Calculated properties

We ran r2SCAN on an In atom (bonded to 5 O; to 6 O without the defect; 2.20 Å from the defect) at an O vacancy (charge +2; the missing O was bonded to 1 In, 1 Ga and 1 Zn; nearest metals In at 2.2 Å, Ga at 2.4 Å, Zn at 2.7 Å, Zn at 2.8 Å and In at 3.2 Å) in amorphous InGaZnO4 (remark: such values missed their lab check, which had only other elements; a learned potential made the glass) and found that its quadrupole coupling C_Q of ¹¹⁵In is 189 MHz and its field-gradient asymmetry η is 0.56.
When the reaction O-H* + Hf(MeCp)2Me(OMe) → O-Hf(MeCp)2(OMe)* + CH4 (Hf(MeCp)2Me(OMe) = methoxo(methyl)bis(methylcyclopentadienyl)hafnium) at a full inhibitor layer of acetylacetone (enol) (bound by Hacac + OH* → C5H7O2* + H2O; 3.3 per nm²), less one molecule per cell, on a-HfO2 with a surface OH coverage of 6.7 per nm² (1.19 nm² supercell) is calculated with r2SCAN+rVV10 (remark: not checked against measurements; one patch of a glass that a learned potential made; the separated products may be too high), the reaction energy (from the separated reactants to the separated products) is -0.99 eV.
We ran r2SCAN molecular dynamics on the recoil ejection of CuCl from the surface of initially clean Cu(111) with 1.5 Cl atoms added per nm² (kick along the outward normal to the group CuCl as a whole with ligands that it shared with its neighbours, which has 9 Cu-Cu and 2 Cl-Cu bonds to the surface and whose Cu lies 1.84 Å below the highest atom, 0.66 nm² cell at 0 K, one trajectory after a recoil of 4.85 eV) and found that its largest displacement in the slab (as the CuCl comes clear) is 0.17 Å.
When the breakup of the free negative ion Ge(CF3)⁻ into separated Ge and CF3⁻ fragments is calculated with ωB97M-V//ωB97X-D3(BJ) (remark: not checked against measurements; an atom's spin-orbit lowering may be too small), the dissociation energy at 0 K is 2.48 eV.
We ran RPBE//rev-vdW-DF2 on cyclo[C(CHCH2)CHCHCHCHCH](ads) + O(ads) → cyclo[C(CHCH)CHCHCHCHCH](ads) + OH(ads) on Mo(111) and found that its activation barrier from the separately adsorbed reactants is 0.96 eV.
We ran PBEsol ΔSCF on r2SCAN+rVV10 geometries on a surface Al atom (bonded to 3 O, and to C of the adsorbate; 0.4 Å above the adsorbate-free surface's top heavy atom) beside intact adsorbed hexafluorobutadiene on pristine α-Al2O3(0001) (adsorbed at an areal density of 0.73/nm²) (remark: its lab check passed, but had no case like this) and found that its core-level Al 2p3/2 binding-energy shift (relative to the substrate's own line) is -0.93 eV.
When gaseous NO3 (name: the neutral radical of the nitrato ligand) is calculated with ωB97X-D3(BJ), the harmonic wavenumber (mode 1 of 6 in ascending order) is 362 cm-1, the harmonic wavenumber (mode 2 of 6 in ascending order) is 478 cm-1, the harmonic wavenumber (mode 3 of 6 in ascending order) is 806 cm-1, the harmonic wavenumber (mode 4 of 6 in ascending order) is 808 cm-1, the harmonic wavenumber (mode 5 of 6 in ascending order) is 1151 cm-1 and the harmonic wavenumber (mode 6 of 6 in ascending order) is 1640 cm-1.
We ran ωB97M-V with measured sublimation enthalpies and rev-vdW-DF2's formation energy of the solid on the reaction Rh(CH2CHCH2)3(g) + 3/2 Al(CH3)2Cl(g) → RhAl(s) + 1/2 AlCl3(g) + 3 CH3CHCH2(g) + 3/2 C2H2(g) + 3/2 H2(g) (remark: this method missed its lab check) and found that its reaction enthalpy at 298 K is 0.10 eV.
We ran optB86b-vdW on r2SCAN geometries on Zr on the Al site (ZrAl) in copper dialuminide (space group I4/mcm) (remark: not checked against measurements) and found that its solution energy (against bulk Zr and bulk Al) is -0.61 eV.
We ran r2SCAN on Cr on the Ti site (CrTi) in tetragonal lead titanate (space group P4mm) and found that its Bader charge of the Cr atom (defect charge +2) is 2.24 e, its Bader charge of the Cr atom (defect charge +1) is 2.16 e, its Bader charge of the Cr atom (defect charge 0) is 2.03 e and its Bader charge of the Cr atom (defect charge -1) is 1.85 e.
We ran PBE0-D4//rev-vdW-DF2 on solid Rh(C5H6ClO2)3 (C5H6ClO2 has SMILES CC(=O)C(Cl)=C(C)[O-]) (hypothetical molecular crystal isostructural with its iron counterpart, space group C2/c, 2 formula units per primitive cell) (remark: the same calculation in rev-vdW-DF2 missed its lab check on differences between like compounds) and found that its static sublimation energy (no vibrations) is 130.3 kJ/mol, its sublimation enthalpy at 298 K (estimated as the static energy minus 2RT) is 125.4 kJ/mol and its D4 dispersion part of the static sublimation energy is 160.6 kJ/mol.
When the reaction O-H* + Ru(tmm)(CO)3 → O-Ru(CO)3(tmm·H)* (Ru(tmm)(CO)3 = tricarbonyl(trimethylenemethane)ruthenium) on a-Ta2O5 with a surface OH coverage of 4.7 per nm² (1.27 nm² supercell) is calculated with rev-vdW-DF2//r2SCAN+rVV10 (remark: r2SCAN+rVV10 missed its lab check on barriers; a lower path may exist; one patch of a glass that a learned potential made; the slab has a lower form), the activation barrier (from the adsorbed state) is 1.08 eV and the transition-state energy (relative to the separated reactants) is 0.33 eV.
We ran r2SCAN+rVV10 on MoCl5 adsorbed on Si(100)-(2×1), with one NH2 and one H on each dimer, and every NH2 on the same side of the row (coverage 0.85 per nm², intact) (remark: partly dissociated, with a bond stretched by over 18%; a bond of the surface opens) and found that its shortest bond from adsorbate Cl to surface Si is 2.12 Å, its shortest bond from adsorbate Mo to surface H is 1.94 Å, its shortest hydrogen bond (N-H···Cl, from the surface's H to the acceptor) is 2.38 Å and its largest change in Mo-Cl bond length on adsorption is 0.540 Å.
We ran LAK on r2SCAN geometries on a Ga atom (bonded to 5 O; 3.71 Å from the defect) at interstitial H (charge +1; as a hydroxyl; nearest metals Ga at 2.4 Å, Ga at 2.6 Å, Ga at 2.6 Å, Ga at 2.8 Å and Ga at 3.4 Å) in a-GaZnO (Ga:Zn = 5:1) (remark: such values missed their lab check; a learned potential made the glass; includes a lasting rearrangement of the glass) and found that its quadrupole coupling C_Q of ⁷¹Ga is 23.7 MHz.
When a Zn atom (bonded to 4 O; to 5 O without the defect; 2.69 Å from the defect) at interstitial H (charge +1; as a hydroxyl; nearest metals Ga at 2.5 Å, Zn at 2.5 Å, Zn at 2.6 Å, Zn at 2.7 Å and In at 2.8 Å) in In-Ga-Zn oxide (amorphous, 1:1:4 metal atomic ratio) is calculated with HSE06 on r2SCAN geometries (remark: such values missed their lab check; a learned potential made the glass), the quadrupole coupling C_Q of ⁶⁷Zn is 16.7 MHz.
We ran scalar-relativistic r2SCAN on a pair of neutral Si and Zn atoms in vacuum (lowest-lying state found, rV(r)/(Z_1Z_2) in atomic units) (remark: not checked against measurements) and found that its screening function (0.2 Å apart) is 0.265, its screening function (0.25 Å apart) is 0.208, its screening function (0.3 Å apart) is 0.163, its screening function (0.35 Å apart) is 0.129, its screening function (0.4 Å apart) is 0.102 and its screening function (0.45 Å apart) is 0.0824.